DFT results

Crystal  Space group  System  Functional  Remark  Result
GaMoO₄F  P4/nmm  -  GW (G0W0 from HSE06)  -  theoretical direct band gap 6.090 eV
low cristobalite (silicon dioxide)  -  +2% biaxial strain parallel to (110)  DFT (PBEsol)  -  total energy per atom referenced to zero strain 1.486 meV per atom; average of the two in-plane principal stresses (tension taken as positive) 0.782 GPa
BaCaCu₄Si₄N₂  Cmmm  -  HSE12  -  electronic density of states near the Fermi level (within about 0.4 eV) 0.228 states/eV per atom; highest phonon frequency at q = 0 for the cell used in the calculation 993.8 cm^-1
Mg2CdZnS4  P-42m  -  r2SCAN+D3(BJ)-ATM  -  ΔHf -1.3 eV atom⁻¹
Ti₂TaW₃  P3m1  -  r2SCAN meta-GGA  -  ΔHf 0.0 eV atom⁻¹
ZrFeNiSi₂  I4̄m2  -  DFT (PBEsol)  -  ΔHf -0.8 eV atom⁻¹
LaPtBN  P4/nmm  -  r2SCAN+rVV10  -  ΔHf -1.3 eV atom⁻¹
TiRh₂NiB  P4/mmm  -  HSE06 hybrid DFT  -  theoretical bandgap 0.0 eV
YLuPBiO₈  I4̄m2  -  HSE06 hybrid DFT  -  theoretical direct band gap 2.964 eV
RbBiS₂  R3m  -  r2SCAN meta-GGA  without LO-TO splitting  ω_max(Γ) 254 cm^-1
SrAg₂GeSi  I4mm  -  rev-vdW-DF2  -  electronic density of states near the Fermi level (within about 0.2 eV) 0.301 states/eV per atom
Be2CdZn2Te5  R3m  -  optB88-vdW  -  orientationally averaged effective hole mass (harmonic average) 0.328 m₀